DFT results

Calculations on In2PdNi (P4/mmm, tetragonal) with PBEsol yield a B_0 of 138 GPa.

Calculations on YCuZn (Cmcm, orthorhombic) with PET-OMAD-S (machine-learned potential) yield a B_0 of 82 GPa.

Calculations on La7YSe12 (C2, monoclinic) with PBEsol yield a B_0 of 38 GPa.

Calculations on Zr2Ti2BiSb (I4mm, tetragonal) with PET-OMAD-S (machine-learned potential) yield a B_0 of 108 GPa.

Calculations on Ti3Ru3GeSi2 (P-62m) with PET-OMat-S (machine-learned potential) yield a B_0 of 188 GPa.

With PBEsol, we obtain for NbRhIr2 (P4/mmm) a B_0 of 325 GPa.

With PBEsol, we obtain for Mg3Pd4In2 (P-3m1) a B_0 of 108 GPa.

Calculations on NbTa2 (Fd-3m, cubic) with PBEsol yield a B_0 of 196 GPa.

Calculations on Sr2PdO4 (Cmmm, orthorhombic) with SevenNet-l3i5 (machine-learned potential) yield a B_0 of 84 GPa.

With PET-OMat-S (machine-learned potential), we obtain for ScGaAl3N5 (Imm2, orthorhombic) a B_0 of 172 GPa.

Calculations on YRhAu2 (I4/mmm, tetragonal) with MACE-MPA-0 (machine-learned potential) yield a B_0 of 127 GPa.

Calculations on BaZnOTe (P3m1, trigonal) with PBEsol yield a B_0 of 48 GPa.

With BLYP+D4, we obtain for Be2Cd2STe3 (Pmm2) a B_0 of 53 GPa.

With PBEsol, we obtain for Ca3Li2Al (P4/mmm, tetragonal) a B_0 of 22 GPa.

With MACE-MPA-0+D3(BJ) (machine-learned potential), we obtain for In2Ga2AlAs4P (Cm, monoclinic) a B_0 of 69 GPa.

With PET-OMat-S (machine-learned potential), we obtain for W2Cu3Zn (P4/mmm) a B_0 of 175 GPa.